Calculated properties

Formula	Symmetry	Method	Modulus of rigidity (Hill average) [GPa]	Young's modulus (Voigt–Reuss–Hill average) [GPa]	Single-crystal elastic constant C11 [GPa]	Single-crystal elastic constant C12 [GPa]	Single-crystal elastic constant C13 [GPa]
trigonal BS	P-3m1	r²SCAN+D3(BJ)	42.79	103.4	317.0	37.74	8.23